DFT results

r²SCAN+rVV10 gives Hf2SSeTe2 (P3m1) a bulk modulus B of 31 GPa. GGA-PBEsol gives TiRhPtIn (I-4m2) a bulk modulus B of 200 GPa. GFN1-xTB (tight binding) predicts that Al4As2PSb (I-4) has a bulk modulus B of 70 GPa. MACE-MPA-0 (machine-learned potential) predicts that Ga2B2AsSb3 (R3m) has a bulk modulus B of 66 GPa. PET-OMat-S (machine-learned potential) predicts that tetragonal IrCaGe3 (I4mm) has a bulk modulus B of 87 GPa. GGA-PBEsol gives rhombohedral CdSrO2 (R-3m) a bulk modulus B of 114 GPa. vdW-DF predicts that Ag3NbS4 (P-43m) has a bulk modulus B of 25 GPa. SevenNet-0 (machine-learned potential) predicts that orthorhombic Sc3AsS2 (Immm) has a bulk modulus B of 81 GPa. r²SCAN predicts that monoclinic AlCrCu2O4 (C2/m) has a bulk modulus B of 180 GPa. Stillinger-Weber (force field) predicts that rhombohedral ordered CdS0.8Te0.2 (R3m) has a bulk modulus B of 58 GPa. GGA-PBEsol gives rhombohedral ordered In0.8Ga0.2P0.6As0.4 (R3m) a bulk modulus B of 64 GPa. r²SCAN gives MoRh2Al (P4/mmm) a bulk modulus B of 252 GPa.